Q: What does PBEsol give for zincblende aluminium phosphide (F-43m)?
A: The E_f is -0.58 eV atom⁻¹.
As measured, AlP (F-43m) has a formation enthalpy of -39.3 kcal/mol, or -0.852 eV/atom (298 K).

Task: estimate the PBEsol result for MgCd2ZnCo2O6 (Cm) (remark: doubtful: it includes the strain energy of another functional's geometry).
Answer: E_f -1.20 eV atom⁻¹